r²SCAN predicts that hexagonal PuIr₃B₂ [No. 191] has an average DOS within approximately ±0.2 eV of the Fermi level of 0.384 states/eV per atom, a degree of spin polarisation around EF of 64.36 %, a Voigt–Reuss–Hill shear modulus of 147.1 GPa, a Young's modulus (Voigt–Reuss–Hill average) of 371.5 GPa, a C11 of 439.1 GPa and a C12 of 161.8 GPa. CAM-B3LYP gives orthorhombic Cd₈SeTe₇ [No. 42] a calculated E_gap of 3.78 eV. PET-OMat-S (machine-learned potential) gives tetragonal PuPd₂Si₂ [No. 139] (+2.4% equibiaxial strain in (110)) a ΔE vs. the undeformed cell of 12.65 meV per atom and a mean in-plane stress (negative in compression) of 4.883 GPa. r²SCAN predicts that SiO2 [P212121] has an electron effective mass m* of 0.54 m₀. Experiment gives SiO2 (amorphous) an electron mass of 0.5 m_e (film, tunnelling effective mass, thermally grown thin oxide, Fowler-Nordheim tunnelling). HSE gives CuNiSn [P-62m] an E_form of -0.01 eV per atom. r²SCAN gives rhombohedral Hf₂Mn₃Ir [No. 166] (up-up-down spin configuration) a net magnetic moment μ of 0.37 Bohr magnetons per atom. AM05 predicts that rhombohedral CaIn₂BaCl₆ [No. 146] has a reciprocal of the direction-averaged inverse hole effective mass of 3.008 m₀. GGA-PBEsol gives tetragonal SrMg₂Ir₄Si₄ [No. 121] (external pressure of 2.5 GPa) an average DOS within approximately ±0.4 eV of the Fermi level of 0.380 states/eV per atom. MACE-MPA-0 (machine-learned potential) gives TaWIrNi5 [Amm2] an E_form of -0.27 eV per atom. HSE gives Cu2FeSnS4 [Fmm2] a largest on-site spin moment of 3.412 μ_B. GW (G0W0 from r²SCAN) gives monoclinic Bi₃GaS₃Te₃ [No. 6] (+2.4% equibiaxial strain in (001)) a strong-absorption edge at α = 10 × 10⁴ cm⁻¹ of 2.081 eV, a reflectance at 589 nm of 42.65 %, a refractive index at a wavelength of 589 nm of 4.710, an extinction coefficient κ (λ = 589 nm) of 0.496, a refractive index at a wavelength of 193 nm of 0.928 and an extinction coefficient κ (λ = 193 nm) of 1.766. r²SCAN predicts that tetragonal Zr₂MnIr₂CuAl₂ [No. 115] (ordered, space group P4̄m2, 33% unlike pairs) has a lattice constant a of 4.326 Å, a lattice parameter c of 6.461 Å, a mass per unit volume of 10.15 g/cc and a mean NN distance of 2.673 Å.